Formula, Symmetry, Case, Theory, Remark, Threshold defect concentration (lowering the lattice thermal conductivity at 300 K by 10%) [cm⁻³], Threshold defect concentration (lowering the lattice thermal conductivity at 300 K by 50%) [cm⁻³]
cubic diamond (carbon), -, "Li(C), charge state +1, 2 unpaired electrons, off-center Li, free-carrier scattering neglected", r2SCAN + T-matrix and Boltzmann transport, "this method missed its lab check on dopants that give free carriers; leaves out scattering by the defect's spin or reorientation; rough, as an atom is too loosely held to be harmonic", 1.8e+18, 2.5e+19
4H-silicon carbide, "P6_3mc, no. 186", "vanadium replacing C, 4H structure, k-site C replaced by V, charge-neutral, spin state 2S = 3, relaxed to an off-site interstitial-plus-vacancy-type configuration, average over all directions", r2SCAN + T-matrix and Boltzmann transport, this method missed its lab check; leaves out scattering by the defect's spin or reorientation, 2.8e+18, 5e+19